uncovered (111) face of copper, Cl atom (bonded to 3 Cu of the surface; one of 2 alike) of the adsorbed product of the step MoCl4* → MoCl3* + Cl* (earlier: MoCl5 dissociates at its bond to Cl), surface coverage 1.14 nm⁻² / PBEsol ΔSCF on r2SCAN+rVV10 geometries (remark: its lab check passed, but had no case like this; the product may have lower forms) / core-level Cl 2p3/2 binding energy (from the Fermi level, calibrated to one measured line) 198.37 eV
Ti substituting for Si at the tetragonal MoSi₂(110)/Ta-terminated WC-type TaN(0001) coincidence interface, solute coverage 1 atom per 0.71 nm², 4:9 coincidence cell, 0.1° rotation, TaN strained 2.8% and 2.5% / DFT-PBEsol (remark: the same calculation in r2SCAN missed its lab check; an idealized interface, with no sites tried inside the TaN; the conductor would break within itself first) / Rice-Wang change in the work of separation per solute atom (negative if embrittling) (solute on the TaN fracture surface) 1.52 eV
rock salt AlN with Mg on 25% of the cation sites and Zr on 25% of the cation sites, stress-free, one quasi-random Al24Mg12Zr12N48 cell / HSE06 on r2SCAN+rVV10 geometries (remark: not checked against measurements) / highest filled level relative to the wurtzite phase's (aligned at the anions) -0.17 eV / lowest empty level relative to the wurtzite phase's (aligned at the anions) -0.64 eV
α-quartz silicon dioxide, C(O)–Liᵢ pair, net spin moment: 1 μB for charge 0, 0 μB for charge -1 / DFT-HSE06 (remark: such barriers missed their lab check, and real ones can be far lower) / classical capture barrier from the configuration-coordinate curves (electron capture at charge 0) 1.03 eV / Marcus capture barrier (electron capture at charge 0) 1.07 eV / Marcus capture barrier (hole capture at charge -1) 2.00 eV
amorphous Ga-Zn-O with Ga:Zn = 1:1, O atom (bonded to 2 Ga and 1 Zn; 3.30 Å from the defect) at interstitial H (charge +1; as a hydroxyl; nearest metals Zn at 2.3 Å, Ga at 2.3 Å, Zn at 2.4 Å, Ga at 2.6 Å and Ga at 2.6 Å) / HSE06 on r2SCAN geometries (remark: such values missed their lab check; a learned potential made the glass) / quadrupole coupling C_Q of ¹⁷O 4.17 MHz
amorphous In-Ga-O with In:Ga = 1:5, O atom (bonded to 3 Ga at 1.84 to 1.97 Å), non-defective cell, melt-quench realization 8 / r2SCAN with semicore states (remark: such values missed their lab check; a learned potential made the glass) / quadrupole coupling C_Q of ¹⁷O 7.05 MHz
wurtzite gallium(III) nitride in No. 186, B(Ga)–Be(Ga) pair, charge 0, spin 1/2, about Cs symmetry, nucleus: Be with 3 N at 1.70 to 1.71 Å, part of the defect, 2.83 Å from the atom with the most spin / DFT-HSE06 / isotropic ⁹Be hyperfine coupling a 0.67 MHz / axial ⁹Be hyperfine coupling b (A∥ = a + 2b) -0.48 MHz / quadrupole coupling eQVzz/h of ⁹Be 2.16 MHz / field-gradient asymmetry η 0.01 / net spin on the atom (in its Voronoi cell) 0.006 electrons / net s spin on the atom (in its PAW sphere) -0.001 electrons
GaAlAs₂:O (P-4m2, [O] = 6.8×10²⁰ cm⁻³, 3.12% of As sites), ordered alloy, neutral dopant supercell, cell not relaxed after doping (undoped r2SCAN lattice), m site, no spin-orbit / LAK on r2SCAN geometries (remark: not checked against measurements; another form is close in energy, and other methods may prefer it) / magnetic moment per dopant 1 μB / magnetic moment on O 0.06 μB / magnetic moment on O's neighbors 0.26 μB
uncovered (111) face of iridium, band of the C-C stretch of CH3 bonded to C (2 modes per cell) at the reacting site before the step ZnEt* → Zn* + Et* (earlier: ZnEt2 dissociates at its bond to Et), in-plane cell area of 1.0 nm² / rev-vdW-DF2 (remark: such values missed their lab check in r2SCAN+rVV10) / harmonic wavenumber (intensity-weighted mean) 987 cm-1
initially bare Si(100), with buckled dimers (p(2×2)), after adding 13.5 F per nm², one impact of a neutral 15 eV Ar atom, incident along the normal, aimed at a point 0.1 Å from the middle of the widest gap between the top atoms, on a line that passes 1.44 Å from F 0.5 Å below the top and 0.89 Å from Si 3.5 Å below the top, slab at 0 K, depths below the host's highest atom, negative above it / r2SCAN molecular dynamics (remark: one trajectory, not a mean) / distance from the projectile to its nearest atom (at 1.3 fs) 3.26 Å / distance from the projectile to its nearest atom (at 8.9 fs) 2.90 Å / distance from the projectile to its nearest atom (at 16.6 fs) 2.66 Å / distance from the projectile to its nearest atom (at 24.3 fs) 2.17 Å / distance from the projectile to its nearest atom (at 32.6 fs) 1.93 Å / distance from the projectile to its nearest atom (at 41.7 fs) 2.15 Å
ordered In₀.₅Al₀.₅P in No. 115, point defect H(P) / DD-RSH-CAM (remark: a charge may not be stable) / transition level above valence band (-1/-2) 2.08 eV / transition level below conduction band (-1/-2) 0.30 eV
bare θ-TaN(0001), ending in Ta, surface Ta atom (bonded to 3 N, and to F of the adsorbate; 0.1 Å above the adsorbate-free surface's top heavy atom; one of 5 alike) beside reacted MoF6 (split into F4Mo (on Ta) and 2 × F (on Ta)), coverage 1.12 per nm² / RPBE ΔSCF on r2SCAN+rVV10 geometries (remark: its lab check passed, but had no case like this; the surface is metastable, as it has a lower form; its calibration, in a metal, may not carry over; other products may be lower) / core-level Ta 4f7/2 binding energy (from the Fermi level, calibrated to one measured line) 23.02 eV